Computed values

Calculations on copper in an interstitial position (Cu<sub>i</sub>) in monoclinic Ba<sub>2</sub>ZnO<sub>3</sub> (C2/c, monoclinic) with r2SCAN, against HSE06's band edges yield a donor level below the CBM of 0.87 eV, an acceptor CTL w.r.t. VBM of 3.54 eV and a deepest defect energy level (above the VBM or below the CBM, whichever is closer) of 0.87 eV.